Calculated properties

With r²SCAN, we obtain for an In atom (neighbours O at 2.15, 2.16, 2.17, 2.30 and 2.31 Å; H at 1.85 Å; nearest metal Ga at 3.12 Å; 1.85 Å from the defect) at an O vacancy holding two H (charge 0; as two H on metals; the missing O was bonded to 4 In; nearest metals In at 2.1 Å, In at 2.2 Å, In at 2.6 Å, In at 2.6 Å and In at 3.3 Å) in amorphous multicomponent oxide with In, Ga and Zn cations in a mole ratio of 4:2:3 (remark: such values missed their lab check, which had only other elements; a learned potential made the glass; the sign means little, as η is near 1) an indium-115 quadrupolar coupling C_Q of -224 MHz and an EFG tensor asymmetry of 0.95. With r²SCAN, we obtain for an In atom (bonded to 6 O; 3.94 Å from the defect) at an O vacancy (charge 0; the missing O was bonded to 3 In and 1 Zn; nearest metals In at 1.5 Å, Zn at 1.8 Å, In at 2.3 Å, In at 2.9 Å and Zn at 3.3 Å) in amorphous multicomponent oxide with In, Ga and Zn cations in a mole ratio of 5:1:6 (remark: such values missed their lab check, which had only other elements; a learned potential made the glass) an indium-115 quadrupolar coupling C_Q of -90 MHz and an EFG tensor asymmetry of 0.20.